Calculated properties

We ran PBEsol ΔSCF on r2SCAN+rVV10 geometries on an N atom (in H3N2; bonded to H and N, and to Ge of the surface) of the adsorbed product of the step N2H4 → NHNH2* + H* (N2H4 dissociates at a bond to H) on bare Ge(100), with buckled dimers (p(2×2)) (coverage 0.78 per nm²) (remark: not checked against measurements; the product may have lower forms) and found that its N 1s XPS chemical shift referenced to the N atom bonded to N and 2 H in the free N<sub>2</sub>H<sub>4</sub> molecule is -1.91 eV.

When Mn substituting for C in hexagonal molybdenum monocarbide (P$\bar{6}$m2) (element-rich limits at μ$_i$ = μ$_i$(pure element) or where a vacancy formation energy reaches zero, other compounds neglected) is calculated with RPBE on r2SCAN geometries (remark: not checked against measurements), the Mn impurity formation energy in the Mo-rich limit, referenced to bulk Mn is 3.97 eV and the Mn impurity formation energy in the C-rich limit, referenced to bulk Mn is 4.33 eV.

When one Pb atom on free-standing pristine monolayer 1T-PtS2 is calculated with rev-vdW-DF2 on r2SCAN+rVV10 geometries (remark: the same calculation in r2SCAN+rVV10 missed its lab check; may not be converged), the −ΔE<sub>ads</sub> at the most stable site, relative to the free atom is 1.73 eV and the saddle-point energy for passing through, measured from the free-atom limit is 1.71 eV.

When an ordered monolayer of the carboxylic acid C11H5F17O2 (R-COOH → RCOO* + ½ H2, R = 1H,1H,2H,2H-perfluorodecyl) on bare CoSi2(111), ending in a Si-Co-Si trilayer (2.73 molecules per nm², 1 per cell) is calculated with r2SCAN+rVV10 on rev-vdW-DF2 geometries (remark: this kind of calculation missed its lab check; such changes were mostly too negative), the WF shift vs. uncoated substrate is -1.45 eV.

When the gas-phase dissociative ionization e⁻ + Mg(tBu)2 → Mg(tBu)⁺ + tBu + 2 e⁻ is calculated with r2SCAN-D4//ωB97X-D3(BJ) (remark: not checked against measurements), the reaction threshold energy from thermochemistry at 0 K is 7.86 eV.

We ran DD-RSH-CAM on interstitial Ar in rhombohedral Sb2Te3 (R-3m) and found that its Ar–Te nearest-neighbour bond length for charge 0 is 3.15 angstrom.

When an O vacancy with added H near the interface of amorphous SiO2 on amorphous InGaZnO4 (5.6 Å into the amorphous SiO2 from interface 2) is calculated with HSE06 (remark: one site in one model), the net spin moment of the cell at charge +1 is 0.00 μB, the closest-neighbor bond length of the H atom, to Si, charge state +1 is 1.564 angstrom and the q<sub>IAO</sub>(H), charge state +1 is -0.23 e.

We ran RPBE on lattice diffusion of Cl in Ir (remark: the same calculation in r2SCAN missed its lab check) and found that its migration energy of the Cl–vacancy pair on Ir sites is 2.98 eV.

We ran PBEsol on HSE06 geometries on Ni on Al's site in wurtzite AlN (P63mc) (charge 0, spin 3/2, about C3v symmetry, nucleus: Al with 4 N at 1.89 to 1.90 Å, 3.07 Å from the atom with the most spin, mean of 3 alike) (remark: the isotropic part lacks core polarization) and found that its a<sub>iso</sub>(²⁷Al) is 1.23 MHz and its ²⁷Al anisotropic hyperfine constant b (A∥ = a + 2b) is 0.68 MHz.

We ran r2SCAN on a Zn atom (bonded to 4 O; 3.35 Å from the defect) at interstitial H (charge -1; as H on metal; nearest metals Zn at 1.7 Å, Ga at 1.8 Å, Ga at 2.7 Å, Zn at 2.8 Å and Zn at 3.0 Å) in amorphous Ga-Zn-O with Ga:Zn = 1:2 (remark: not checked against measurements; a learned potential made the glass; usually not the lowest form at this charge; includes a lasting rearrangement of the glass; without the cell's charged background, about 0.2 eV higher per unit of positive charge; with the core hole its sign may differ) and found that its Zn 1s XPS binding energy shift (initial-state approximation) referenced to the mean of all Zn sites in the defect-free film is -0.41 eV and its defect-induced initial-state shift in the Zn 1s binding energy of the same atom is -0.05 eV.

When the point defect Co<sub>La</sub> in A-La<sub>2</sub>O<sub>3</sub> (total magnetic moment 3 μB for q = -1 and 2 μB for q = -2, metastable configuration at q = -2) is calculated with HSE06 (remark: it has rearranged away from the named sites; the carrier changes its orbital on the way; a real capture probably passes through an excited state; one vibration describes it poorly; the host also self-traps holes; from an extrapolated curve; such barriers missed their lab check, and real ones can be far lower), the Marcus-theory energy barrier to hole capture, initial charge -2 is 1.13 eV.

When one impact of a neutral 25 eV Ar atom on hydroxylated monoclinic HfO2(-111), with 2.3 terminal OH and 2.3 bridging OH per nm², after adding 3.1 HF per nm² (incidence along the surface normal, impact parameter 0.31 Å with respect to Hf at 2.1 Å depth and 1.68 Å with respect to O at 1.6 Å depth, surface temperature 0 K, depth counted downward from the top host atom) is calculated with r2SCAN molecular dynamics (remark: one trajectory, not a mean), the nearest-neighbor distance d<sub>NN</sub> of the projectile at 1.2 fs is 3.79 angstrom, the nearest-neighbor distance d<sub>NN</sub> of the projectile at 7.1 fs is 3.50 angstrom, the nearest-neighbor distance d<sub>NN</sub> of the projectile at 13 fs is 3.08 angstrom, the nearest-neighbor distance d<sub>NN</sub> of the projectile at 18.9 fs is 2.44 angstrom, the nearest-neighbor distance d<sub>NN</sub> of the projectile at 26.1 fs is 1.74 angstrom and the nearest-neighbor distance d<sub>NN</sub> of the projectile at 30.1 fs is 1.58 angstrom.

We ran r2SCAN+rVV10 on a bilayer of α-In2Se3-type In2S3 (fourfold side down) on α-In2Se3-type In2S3 (fourfold side up) with its upper layer shifted 5/12 of the cell's long diagonal from AcBbA AbBcA stacking (under a vertical pressure of 1 GPa, sites lettered from the bottom, anions in capitals, AcBbA BcCaB is at 1/3) (remark: not checked against measurements; a layer's own planes slip at some shifts, so it may keep its form only by symmetry) and found that its energy (enthalpy) relative to AcBbA BcCaB stacking is 13.33 meV per unit cell, its spacing of the atomic planes bounding the van der Waals gap is 2.897 angstrom and its potential step (top vacuum minus bottom vacuum) is 29.1 mV.

When the third intermediate in the aqueous cleavage of the Si-O bond of SiF3-OHf(OH)3 (a cluster model of a silicate of Hf) by F⁻ (3 further explicit waters, etchant at 1 mol/L, associative path; at this point: adduct) is calculated with B3LYP-D4/C-PCM, the interatomic distance r(Si-O) for the bond to the departing group is 1.848 angstrom.

When zinc blende ZnS with Ca on 4.17% of the cation sites (stress-free, one quasi-random Zn46Ca2S48 cell) is calculated with HSE06 on r2SCAN+rVV10 geometries (remark: not checked against measurements), the ΔE relative to wurtzite is -0.8 meV per formula unit.

When defect complex of an oxygen vacancy and an added hydrogen atom near the a-Al<sub>2</sub>O<sub>3</sub>/a-SiO<sub>2</sub> heterointerface (distance from interface 1 into the amorphous Al<sub>2</sub>O<sub>3</sub>: 2.1 Å) is calculated with HISS (remark: one site in one model; the defect moves or rebonds away from this site; includes a wider rearrangement of the stack; not checked against measurements), the hydrogen binding energy (positive when bound, relative to the free atom) for E<sub>F</sub> at the bottom of the conduction band of amorphous Al<sub>2</sub>O<sub>3</sub> is 4.50 eV.

When W diffusion along the coincidence interface of Rh(111) with Al-terminated α-Al<sub>2</sub>O<sub>3</sub>(0001) (3:1 lattice match, 30° rotation, strains of -2.2% and -2.2% in Al<sub>2</sub>O<sub>3</sub>) is calculated with RPBE (remark: the same calculation in r2SCAN missed its lab check; an idealized interface; the cell's two interfaces act on each other across the thin layer), the ΔE<sub>sub</sub> of W relative to the most stable W state there is 0.00 eV and the energy of the W–vacancy complex on Rh sites above the most stable W configuration there is 0.77 eV.

When the second intermediate in the aqueous cleavage of the Ti-N bond of TiF3-NH2 (a cluster model of the oxidised surface of a nitride of Ti) by H2O2 (keeping its O-O bond) (3 further explicit waters, etchant at 1 mol/L, a path on which the metal first binds the new group; at this point: with the bond whole and a new group other than water on the metal) is calculated with B3LYP-D4/C-PCM, the interatomic distance r(Ti-N) for the bond to the departing group is 2.215 angstrom.

When Cl_O in amorphous In-Ga oxide (In:Ga = 3:1) (mean across sites) is calculated with HSE06 + transition-state theory with r2SCAN prefactors (remark: a learned potential made the glass; not checked against measurements; a lower hop is often missed; one hop doesn't show how mobile it is), the log10 of the Cl hopping rate in s⁻¹ over the lowest barrier, charge state +1, at 100 °C is -4.7, the log10 of the Cl hopping rate in s⁻¹ over the lowest barrier, charge state +1, at 250 °C is 0.3 and the log10 of the Cl hopping rate in s⁻¹ over the lowest barrier, charge state +1, at 400 °C is 3.1.

We ran LDA on polar orthorhombic (Pca21) ZrO2 with Sc on 12.5% of the cation sites and compensating vacancies on 3.12% of the O sites (clamped to the polar phase's (111) plane at 0% biaxial strain, in its own lowest orientation, one quasi-random Zr28Sc4O62 cell) (remark: not checked against measurements; the polar phase is strongly distorted; the best-oriented polar phase is strongly distorted) and found that its film energy relative to the polar orthorhombic phase (Pca2_1) film is 0.0 meV per formula unit.

When Sb occupying Si sites at the coincidence-lattice interface of tetragonal WSi<sub>2</sub>(110) against N-terminated TiN(111) (0.71 nm² of interface per solute atom, surface cell ratio 4:9, relative rotation 0.2°, residual TiN strain 1.2% / 0.4%) is calculated with r2SCAN (remark: not checked against measurements; an idealized interface, with no sites tried inside the TiN), the impurity segregation energy at the most favourable site with respect to a substitutional lattice site in bulk WSi<sub>2</sub> (negative = exothermic) is -1.79 eV.

When an O atom (of a hydroxyl; neighbours In at 2.13 Å (which has 6 O), In at 2.29 Å (5 O), In at 2.36 Å (6 O); H at 0.968 Å; 0.97 Å from the defect) at interstitial H (charge +1; as a hydroxyl; nearest metals In at 2.5 Å, In at 2.6 Å, In at 2.7 Å, In at 2.8 Å and In at 3.2 Å) in amorphous In-Zn oxide (In:Zn = 5:1) (1 eV broadening, energy scale calibrated to ZnO's measured peak) is calculated with r2SCAN with half a core hole (remark: such values missed their lab check; a learned potential made the glass), the O K-edge absorption onset at a cross section of 0.25 Mb is 533.09 eV, the O K-edge XAS intensity-weighted average energy (IWAE, 528–548 eV) is 540.10 eV, the O K-edge XANES peak energy (peak 1 of 2) is 535.8 eV and the position of the 2nd of 2 oxygen K-edge absorption peaks is 541.6 eV.

When a freestanding (111)-oriented brookite (Pbca) TiO<sub>2</sub> film 4 cation layers thick (indexing cell 9.2 Å × 5.4 Å × 5.1 Å, H<sub>2</sub>O uptake of 7 per 74 Å² per side) is calculated with one-shot HSE06 on r2SCAN+rVV10 orbitals and geometries (remark: not checked against measurements; these methods wrongly put other TiO2 phases below rutile), the ΔE vs. bulk rutile (P42/mnm) + free H<sub>2</sub>O at 0 K is -138.5 meV per cation and the E<sub>bulk</sub>(parent crystal) − E<sub>bulk</sub>(rutile, P42/mnm) is -42.7 meV per cation.

When the reaction HCOOH* → CHOH* + O* on Mo(110) precovered with 5.3 I per nm² (1.12 nm² cell) is calculated with rev-vdW-DF2 (remark: this method missed its lab check on clean surfaces' barriers), the forward barrier E<sub>a</sub>,fwd, referenced to the adsorbed reactant is 0.15 eV, the reverse E<sub>a</sub> relative to isolated adsorbed products is 1.16 eV and the ΔE<sub>a</sub>,app (covered − clean), with gas-phase reference states is 0.63 eV.

When the point defect Ir<sub>i</sub> in 4H-SiC (4H polytype, charge 0, spin 1/2, about C1 symmetry, nucleus: Si with 3 C at 1.81 to 2.03 Å and 1 Ir at 2.14 Å, 2.87 Å from the atom with the most spin) is calculated with HSE06 (remark: the isotropic part lacks core polarization), the ²⁹Si a<sub>iso</sub> is -68.5 MHz and the silicon-29 dipolar hyperfine coupling constant (A∥ − A<sub>iso</sub>)/2 is -4.05 MHz.

We ran r2SCAN on a Ga atom (bonded to 5 O; to 4 O without the defect; 2.66 Å from the defect) at interstitial H (charge -1; as a hydroxyl; nearest metals Ga at 2.5 Å, Ga at 2.7 Å, In at 2.7 Å, In at 2.7 Å and Zn at 2.8 Å) in amorphous indium gallium zinc oxide with an atomic ratio of In:Ga:Zn = 1:4:1 (remark: such values missed their lab check; a learned potential made the glass; metals trap two of the electrons, and in HSE06 such forms are almost never as stable as charge +1; includes a lasting rearrangement of the glass; the sign means little, as η is near 1) and found that its ⁷¹Ga C_Q is -15.2 MHz and its EFG asymmetry parameter η is 0.92.

When a Ge dangling bond (backed by three Si) with added F near the interface of SiO2 on relaxed Si0.75Ge0.25(001) (0.6 angstroms inside the Si<sub>0.75</sub>Ge<sub>0.25</sub> from interface 2) is calculated with HISS (remark: one site in one model; the site was built around H, so may be tight; a lower structure may be missing; not checked against measurements), the energy released on binding a free F atom, with the defect in charge state 0 both before and after is 4.84 eV, the energy released on binding a free F atom when E<sub>F</sub> lies at the top of the Si<sub>0.75</sub>Ge<sub>0.25</sub> valence band is 4.84 eV, the binding energy with respect to free atomic fluorine for a mid-gap Fermi level in Si<sub>0.75</sub>Ge<sub>0.25</sub> (positive means favourable) is 4.83 eV and the E<sub>bind</sub>(F) (isolated-atom reference, exothermic positive, E<sub>F</sub> = E<sub>CBM</sub> of Si<sub>0.75</sub>Ge<sub>0.25</sub>) is 4.20 eV.

We ran ωB97M-V/C-PCM//B3LYP-D4 on Si–H bond cleavage in SiH(SiH<sub>3</sub>)<sub>2</sub>-H (Si cluster model) by H2O in aqueous solution (in neat water with 6 additional explicit waters, associative route) (remark: this method missed its lab check; in ωB97M-V/SMD it lies below a neighboring minimum, so is no barrier from that side) and found that its ΔG‡(TS1) relative to separated reactants (Si–O formation + 2 H transfers, 25 °C) is 111.6 kJ mol⁻¹.

We ran r2SCAN on an In atom (bonded to 6 O; 2.72 Å from the defect) at interstitial H (charge -1; as H on metal; nearest metals Zn at 1.7 Å, In at 1.9 Å, In at 2.7 Å, In at 3.1 Å and In at 3.2 Å) in amorphous In-Zn oxide (In:Zn = 2:1) (remark: not checked against measurements; a learned potential made the glass; usually not the lowest form at this charge; without the cell's charged background, about 0.2 eV higher per unit of positive charge; with the core hole its sign may differ) and found that its In 1s XPS binding energy shift (initial-state approximation) referenced to the mean of all In sites in the defect-free film is 0.26 eV and its defect-induced initial-state shift in the In 1s binding energy of the same atom is -0.05 eV.

When the reaction SiH2(g) → SiH2* (addition to dangling bonds; the Si atom bridges the two sites) at two neighbouring top atoms (bare C and bare C) on otherwise H-terminated diamond (111) surface (surface cell area 0.88 nm²) is calculated with HSE06-D3(BJ)//r2SCAN+rVV10 (remark: not checked against measurements; a structure isn't fully relaxed; its electronic state is in doubt), the reaction energy relative to the separated reactants is -4.42 eV.

We ran r2SCAN on the H<sub>i</sub>–O<sub>As</sub> center in zinc-blende GaAs (charge +2, Cs symmetry, local vibrational mode: the 4th highest of 5) and found that its harmonic frequency shift on replacing the defect's hydrogen with deuterium is -6.5 cm^-1, its harmonic H/D frequency ratio with the defect's H replaced by D is 1.019 and its isotopic shift in harmonic frequency when the defect's ¹⁶O is replaced by ¹⁸O is -16.9 cm^-1.

We ran LAK on r2SCAN geometries on an O atom (bonded to 3 Ga; 3.24 Å from the defect) at an O vacancy holding one H (charge +1; as H on metal; the missing O was bonded to 3 Ga; nearest metals Ga at 1.6 Å, Ga at 2.8 Å, Ga at 3.0 Å, Ga at 3.1 Å and Ga at 3.3 Å) in amorphous Ga2O3 (remark: such values missed their lab check; a learned potential made the glass) and found that its C_Q (e²qQ/h) of ¹⁷O is 6.62 MHz.